According to HSE06, Cu2CaO4 [#88] has a theoretical band gap of 2.27 eV.
At the HSE06 level, W5RuLa4O24 [#1] shows a theoretical band gap of 2.58 eV.